First-principles data

GGA-PBEsol gives the band of the Si-O stretch of OH bonded to Si (mixed with the bend of OH bonded to Si; motion of the slab's own bonds; 6 modes per cell) at the reacting site before the step O-H* + HfCp(NMe2)3 → O-Hf(C5H5)(NMe2)2* + HNMe2 on α-cristobalite SiO2(101) with 4.9 single silanols per nm² (1.6 nm² cell) (remark: not checked against measurements; rough, from few k-points) an integrated IR absorption intensity per cell, summed over both in-plane polarisations of 790 km/mol.